Computed values

Q: What does DFT-PBEsol give for LiCaAgAl [No. 216]?
A: The density of states within about 0.2 eV of the Fermi level is 0.565 states/eV per atom, the mean Fermi velocity is 4.613 10⁵ m/s, the shear modulus (Hill average) is 13.70 GPa, the Young's modulus (Hill average) is 37.49 GPa, the elastic constant C11 is 59.99 GPa and the elastic constant C12 is 41.06 GPa.